PBEsol on r2SCAN geometries gives Ga on Ir's site in IrO2 [P42/mnm] (remark: not checked against measurements) a solution energy (against bulk Ga and bulk Ir) of -2.65 eV.
RPBE on r2SCAN geometries predicts that interstitial Mn in ZrSi2 [Cmcm] (remark: not checked against measurements) has a solution energy (against bulk Mn) of -0.49 eV.